DFT results

crystal  case  functional  remark  charge-state transition level (-1/0) under the CBM [eV]  charge-state transition level (-1/0) referenced to the VBM [eV]
substitutional N at the O site in amorphous InGaZnO4  O site originally coordinated by Ga (1.89 Å), Zn (1.95 Å) and In (2.12 Å)  DD-PBE0  a learned potential made the glass; not checked against measurements, and a related check on crystals missed; a single hole may be bound too weakly; one site in one model  1.29  2.06